Calculated properties

[r2SCAN-D4/SMD//B3LYP-D4] the aqueous cleavage of the In-As bond of In(OH)2(H2O)-AsH2 (a cluster model of InAs) by acid hydrolysis with H3O⁺, 3 further explicit waters, etchant at 1 mol/L, hydrolysis (remark: this method missed its lab check; the change with temperature is unreliable; the metal has fewer neighbors than in many solids, so may react far more easily than its film; the metal may hold too few waters; ωB97M-V's barriers on metals are below measured ones): log10 of the Eyring rate per bond in s⁻¹ (80 °C, 1 mol/L of etchant) = -0.1, log10 of the Eyring rate per bond in s⁻¹ (160 °C, 1 mol/L of etchant) = 2.3
[ωB97M-V/C-PCM//B3LYP-D4] tin silicate model compound Si(OH)3-OSn(OH)3 undergoing H3PO4-facilitated Si–O hydrolysis in water, with 3 extra explicit water molecules and 1 M etchant, via an associative route (remark: this method missed its lab check; the change with temperature is unreliable; the metal has fewer neighbors than in many solids, so may react far more easily than its film; the metal may hold too few waters; forms with a further bridge, which can be much lower, were left out): log10 of the Eyring rate per bond in s⁻¹ (80 °C, 1 mol/L of etchant) = 1.2, log10 of the Eyring rate per bond in s⁻¹ (160 °C, 1 mol/L of etchant) = 3.2
[ωB97M-V/C-PCM//B3LYP-D4] breaking of the Si–O bond in the SiO2 model compound Si(OSiH3)3-OSiH3 by HF combined with HCl under aqueous conditions, 3 additional explicit water molecules, 1 M preassociated etchant, associative pathway (remark: this method missed its lab check; the change with temperature is unreliable): log10 of the Eyring rate per bond in s⁻¹ (80 °C, 1 mol/L of preassociated etchant) = -1.3
[r2SCAN-D4/SMD//B3LYP-D4] the aqueous oxidation of the Ge-Si bond of Ge(SiH3)2(OH)-SiH3 (a cluster model of SiGe) by H2O2 with HF, 3 further explicit waters, etchant at 1 mol/L, its parts already together, multistep oxidation (remark: this method missed its lab check; the change with temperature is unreliable; ωB97M-V's barriers for Ge and SiGe are far above those from measured etch rates): log10 of the Eyring rate per bond in s⁻¹ (80 °C, 1 mol/L of preassociated etchant) = 1.7